DFT results

crystal & symmetry & theory & spin moment of U [μB] & experimental value \\
\hline
tetragonal U$_{3}$Si & - & PBE & 0.00 & - \\
tetragonal Ru$_{2}$USi$_{2}$ & I4/mmm & r2SCAN0 & 2.46 & ordered moment = 0.03 μB (for U, low temperature ordered moment) \\
UO2 & Fm-3m & PBE & 1.69 & ordered moment = 1.8 μB (fluorite, for U, 0 K) \\
rocksalt UN & - & rev-vdW-DF2 & 1.05 & ordered moment = 0.75 μB (for U) \\